Simulation summary

InGaSSe [R3m] was studied in HSE06+D3(BJ), where its calculated widest gap in the density of states around EF equals 1.450 eV and its calculated gap between the highest occupied and lowest unoccupied levels equals 1.450 eV.